Crystal  Space group  Case  Method  Remark  Highest zone-center phonon [cm-1]
trigonal Cu2ZrP2 (copper zirconium phosphide)  P-3m1  +3% uniaxial deformation along [0001]  DFT-LDA  without LO-TO splitting  355